At the DFT (PBEsol) level, interstitial H at the Σ5 (210)[001] symmetric tilt grain boundary in fcc Cu (one H atom per 0.14 nm² of boundary, pulled along its normal at 0 K with the lateral lattice held, 30-site bicrystal 3.6 Å across at its narrowest with boundaries 12 Å apart, strain counted from the clean bicrystal's length, tension positive) (remark: not fully relaxed) shows a normal stress (at 15.75% strain) of 10.0 GPa, a normal stress (at 16.5% strain) of 11.6 GPa and a normal stress (at 30% strain) of 11.9 GPa.